DFT results

According to r2SCAN, FeCo4Al3 [P4/mmm] (remark: the magnetic order is undecided) has a largest atomic magnetic moment of 3.03 Bohr magnetons, a saturation magnetic polarisation Js of 0.70 T, a modulus of the electron spin polarization P(EF) of 45 % and a min(E_non-FM) − EFM of 0.0 meV per magnetic atom.
According to r2SCAN, orthorhombic MnNiSn [No. 63] has a largest atomic magnetic moment of 3.90 Bohr magnetons, a saturation magnetic polarisation Js of 0.00 T, a modulus of the electron spin polarization P(EF) of 0.00 % and a min(E_non-FM) − EFM of -32 meV per magnetic atom.
According to r2SCAN, hexagonal La₅Sn₃C [No. 193] has a largest atomic magnetic moment of 0.08 Bohr magnetons, a saturation magnetic polarisation Js of 0.04 T and a modulus of the electron spin polarization P(EF) of 50 %.
According to r²SCAN0, triclinic PtAl₇F₂₄ [No. 2] (remark: the magnetic order is undecided) has a largest atomic magnetic moment of 0.59 Bohr magnetons and a saturation magnetic polarisation Js of 0.03 T.
According to r²SCAN+rVV10, orthorhombic Hg₁₁Te₁₂ [No. 25] has a largest atomic magnetic moment of 0.25 Bohr magnetons, a saturation magnetic polarisation Js of 0.00 T, a modulus of the electron spin polarization P(EF) of 0.00 % and a min(E_non-FM) − EFM of -8 meV per magnetic atom.
At the r²SCAN+rVV10 level, trigonal FeInTeO₆ [No. 150] shows a largest atomic magnetic moment of 3.92 Bohr magnetons, a saturation magnetic polarisation Js of 0.00 T and a min(E_non-FM) − EFM of -19 meV per magnetic atom.
According to r²SCAN+U, orthorhombic Sr₇CrTa₄V₄O₂₄ [No. 16] has a largest atomic magnetic moment of 3.28 Bohr magnetons, a saturation magnetic polarisation Js of 0.00 T and a min(E_non-FM) − EFM of -8 meV per magnetic atom.
According to r2SCAN, cubic Sc₃HfN₃ [No. 221] (remark: the magnetic order is undecided) has a largest atomic magnetic moment of 0.08 Bohr magnetons, a saturation magnetic polarisation Js of 0.06 T, a modulus of the electron spin polarization P(EF) of 5 % and a min(E_non-FM) − EFM of 2 meV per magnetic atom.
According to r2SCAN, triclinic Sr₇Y₅Os₄O₂₄ [No. 1] has a largest atomic magnetic moment of 1.27 Bohr magnetons, a saturation magnetic polarisation Js of 0.00 T, a modulus of the electron spin polarization P(EF) of 2 % and a min(E_non-FM) − EFM of -18 meV per magnetic atom.
At the r2SCAN level, tetragonal BaTi₂As₂O [No. 123] shows a largest atomic magnetic moment of 0.44 Bohr magnetons, a saturation magnetic polarisation Js of 0.00 T, a modulus of the electron spin polarization P(EF) of 0.00 % and a min(E_non-FM) − EFM of -25 meV per magnetic atom.
At the r2SCAN level, tetragonal Fe₅Ni₄ [No. 139] shows a largest atomic magnetic moment of 3.00 Bohr magnetons, a saturation magnetic polarisation Js of 1.95 T, a modulus of the electron spin polarization P(EF) of 32 % and a min(E_non-FM) − EFM of 103 meV per magnetic atom.
At the r²SCAN+U level, monoclinic NiS₂O₇ [No. 4] shows a largest atomic magnetic moment of 1.75 Bohr magnetons, a saturation magnetic polarisation Js of 0.00 T and a min(E_non-FM) − EFM of -4 meV per magnetic atom.